Simulation summary

r2SCAN predicts that an In atom occupying an Al lattice site (site 1 of 5) in ordered AlP₀.₂As₀.₈ (R3m) (1 in 15) has an a-axis length of 4.003 Å, a cell length c of 49.05 Å, an average of the 4 shortest interatomic distances from the doping site of 2.600 Å and a volume change per atom of 1.442 %. AM05 predicts that the (112̄0) ordered Hg₀.₅Zn₀.₅S surface (P3m1) (7.9 Å film) has an E_vac − E_CBM of 4.0 eV. r2SCAN+D3(BJ) gives the (001) surface plane of anhydrite (CaSO₄) (14.0 Å film) an ionization potential (IP) of 7.5 eV. PET-MAD-S 1.6 (machine-learned potential) gives MnP-type IrSi (Pnma) an E_form of -0.7 eV atom⁻¹. In the lab, it shows a formation enthalpy of -128 kJ/mol, or -0.661 eV/atom (298 K). rSCAN gives HfSiO₄ (Cmmm) (remark: doubtful: it includes the strain energy of another functional's geometry) an E_form of -3.2 eV atom⁻¹. In experiments on HfSiO4 (hafnon (zircon structure), I41/amd), the formation enthalpy is -2050.6 kJ/mol, or -3.5422 eV/atom (298 K, drop solution calorimetry). rev-vdW-DF2 gives a Zn atom occupying a Ga lattice site in ordered In₀.₅Ga₀.₅As (P3m1) (under -1.5% of biaxial strain in the (0001) plane, 1 in 9) (remark: doubtful: it includes the strain energy of another functional's geometry) a substitution energy E_sub of 0.4 eV. HSE06 gives the (010) SnHfS₃ surface (Pnma) (7.4 Å film) an E_vac − E_CBM of 4.1 eV. PBE predicts that a neutral vacant Sr site in SrAu₂ (P6/mmm) (36-atom cell, Sr-rich) has a formation enthalpy of 3.1 eV.